[r²SCAN+rVV10] cubic ScNi2(111) on a rhombohedral gallium oxide (0001) substrate (remark: this method failed a lab check: work of separation): separation work = 4.08 J/m^2
[r²SCAN+rVV10 with HSE06 band edges] F-43m BeSe(100) on I4/mmm Sm2O2Te(101) (remark: 4f levels left out): Ev(BeSe) - Ev(Sm2O2Te) = -0.152 eV, Ec(BeSe) - Ec(Sm2O2Te) = 1.16 eV
[r2SCAN meta-GGA] Zr3P (210) (P42/n, No. 86): E_surf = 1.9 J/m^2
[r2SCAN meta-GGA] Ta3MoCo2B4 (Pmm2): density ρ = 12.39 g/cc, energy relative to competing phases = 11 meV per atom, atomization energy per atom = 7.02 eV/atom, total density of states (TDOS) at EF = 0.44 per eV per atom
[r²SCAN+rVV10] rhombohedral cadmium cyanamide (11-20) on a cubic SiGe(110) substrate: separation work = 1.52 J/m^2, shortest nearest-neighbour distance across the interface = 1.80 Å, interface dipole = -1.56 eV
[r²SCAN+rVV10 with HSE06 band edges] trigonal tellurium(10-10)/orthorhombic yttrium fluoride (010) heterointerface: Ev(Te) - Ev(YF3) = 5.99 eV, Ec(Te) - Ec(YF3) = -3.91 eV
[r²SCAN+rVV10 with HSE06 band edges] hexagonal molybdenum disulfide (0001)/hexagonal cadmium sulfide (0001)A heterointerface: Ev(MoS2) - Ev(CdS) = 0.186 eV, Ec(MoS2) - Ec(CdS) = -0.560 eV
[HSE06 with spin–orbit coupling] In0.125Ga0.875As0.125Sb0.875/In0.4375Al0.5625Sb interface, (001) orientation, at the in-plane lattice constant of GaSb: Ec(In0.4375Al0.5625Sb) - Ec(In0.125Ga0.875As0.125Sb0.875) = 0.641 eV, Ev(In0.125Ga0.875As0.125Sb0.875) - Ev(In0.4375Al0.5625Sb) = 0.0928 eV, theoretical Eg(In0.125Ga0.875As0.125Sb0.875) = 0.404 eV, theoretical Eg(In0.4375Al0.5625Sb) = 1.14 eV
[r²SCAN+rVV10] cubic magnesium sulfide (100) on an orthorhombic zinc monoarsenide (001) substrate, fit 2: separation work = 0.496 J/m^2, shortest nearest-neighbour distance across the interface = 2.50 Å, interface dipole = -1.22 eV
[r2SCAN meta-GGA] silver in copper at 550 K: ΔG_seg at grain boundaries = -0.374 eV, most negative segregation energy = -0.613 eV, volume change per solute atom = 6.21 Å^3
[r²SCAN+rVV10 with HSE06 band edges] Nb2CS2/1L-ZrS2 (remark: this method failed a lab check: a barrier's change between two contacts, against spectra): n-SBH = 0.674 eV, p-SBH = 1.31 eV
[HSE06 with r²SCAN's spin-orbit shift] molybdenum sulfide selenide/platinum disulfide heterobilayer: theoretical Eg(PtS2) = 2.62 eV, theoretical Eg(MoSeS) = 1.94 eV